Calculated properties

According to HSE06 hybrid DFT, Ge₂S₃Se [Pm] ((100) in-plane biaxial strain of -1%) has a calculated smallest direct gap of 0.944 eV.

According to evGW0@PBEsol, TeS₂ (tellurium disulfide) [C2] ((100) in-plane biaxial strain of +3.6%) has a calculated smallest direct gap of 1.623 eV.